Computed values

At the r2SCAN+U level, Mn2Fe3Sb(PO4)6 (R3) shows an average net Bader charge per Mn atom of 1.64 e, an average net Bader charge per Fe atom of 2.08 e, an average net Bader charge per Sb atom of 3.25 e, an average net Bader charge per P atom of 3.90 e and an average net Bader charge per O atom of -1.51 e.
According to DFT-r2SCAN, hexagonal ordered Mg2IrSn0.5Ge0.5 (P-6m2) has a 5d-projected electron count per Ir site in the occupied bands of 8.5, an Ir 5d-band center vs. EF (occupied states) of -2.63 eV, a 5s-projected electron count per Sn site in the occupied bands of 1.5, a Sn 5s-band center vs. EF (occupied states) of -8.20 eV, a 5p-projected electron count per Sn site in the occupied bands of 3.4 and a Sn 5p-band center vs. EF (occupied states) of -3.46 eV.